{"compound": "gallium mononitride", "system": "Sc atom occupying a Ga lattice site adjacent to a N self-interstitial, charge +2, spin 1/2, about Cs symmetry, nucleus: Ga with 4 N at 1.91 to 2.01 Å, 4.54 Å from the atom with the most spin, mean of 2 alike", "method": "DFT-HSE06", "remark": "the isotropic part lacks core polarization", "principal ⁶⁹Ga hyperfine value (smallest in size) [MHz]": 5.76, "principal ⁶⁹Ga hyperfine value (middle in size) [MHz]": 5.95, "principal ⁶⁹Ga hyperfine value (largest in size) [MHz]": 9.31}
{"compound": "gaseous Si(iBu)F2", "system": "name: difluoro(isobutyl)silicon", "method": "binary-encounter-Bethe (BEB) theory on Hartree-Fock orbitals with an ωB97M-V threshold", "remark": "this method missed its lab check", "peak total electron-impact ionization cross section [Å²]": 14.4}